Calculations on Ga3RuCa2 in No. 166 with SOGGA yield a cell volume per atom of 18.4 A^3/atom.
Calculations on GaCu2Mn in No. 225 with rSCAN yield a net magnetization of 0.98 Bohr magnetons per atom.
Calculations on ordered Ga0.75Al0.25P0.25Sb0.75 in No. 160 with r2SCAN yield a formation enthalpy of -0.26 eV/atom.
Calculations on Bi4P2S3 in No. 164 (same cell size and shape as Bi4As2S3) with rVV10 (remark: without LO-TO splitting) yield a highest optical phonon frequency at Γ of 245 1/cm.
Calculations on Cu6AgGe in No. 187 with PBEsol yield a cell volume per atom of 12.4 A^3/atom.
With MACE-MPA-0 (machine-learned potential), we obtain for AuFe4Nb in No. 216 a longitudinal wave velocity of the polycrystalline aggregate of 5.265 km s⁻¹, a transverse sound velocity v_t of the polycrystalline aggregate of 2.851 km s⁻¹ and a Debye temperature Θ_D from the average sound velocity of 398.6 K.
With PBEsol, we obtain for ordered W0.25Mo0.75 in No. 65 a cell volume per atom of 15.4 A^3/atom.
Calculations on AuW5 in No. 65 with r2SCAN yield a calculated density of 19.21 g/cm^3, a mean distance to the closest neighbouring atom of 2.731 Å, a length of lattice vector a of 4.429 Å, a b-axis lattice constant of 13.28 Å, a c-axis lattice parameter of 3.281 Å and a mean first-shell distance ⟨R⟩ for the W site of 2.913 Å.
Calculations on InCu4Lu in No. 216 (+3.6% biaxial strain parallel to (001), zero out-of-plane strain) with PBEsol yield a lowest zone-center optical phonon frequency (negative if imaginary) of 97.44 1/cm.
With HSE06, we obtain for HfSe in P63/mmc a lowest zone-center optical phonon frequency (negative if imaginary) of 116.0 1/cm.
Calculations on rubidium hexafluorohafnate in No. 164 with PET-MAD-S 1.6 (machine-learned potential) yield a formation enthalpy of -3.73 eV/atom.
With SCAN+rVV10, we obtain for Sc2Ti3Ir in R-3m a N(E) within ~0.2 eV of E_F of 1.169 states/eV per atom, a spin polarization near E_F of -2.51 % and a maximum site-projected spin moment of 0.621 Bohr magnetons.